DFT results

According to HSE06, EuCuSF (space group P4/nmm, #129) has an ε∞ of 5.21, an index of refraction of 2.28, an optical anisotropy Δn of 0.278, a sub-bandgap reflectance of 0.153 and an αel of 9.11 Å³ per formula unit.
At the r2SCAN and r2SCAN+rVV10 level, NH4BAsO4F (space group Cc, #9) (remark: signs depend on the cell's orientation) shows an EO coefficient r23 of 0.97 pm/V, an EO coefficient r11 of -0.56 pm/V, an EO coefficient r13 of 0.55 pm/V and an EO coefficient r51 of 0.46 pm/V.
At the r²SCAN level, BaNbVO6 (space group P3, #143) shows a highest LO frequency of the IR-active modes of 836 cm⁻¹.
According to r²SCAN, MgTa2O6 (space group P321) has a cohesive energy with SOC of 6.87 eV/atom.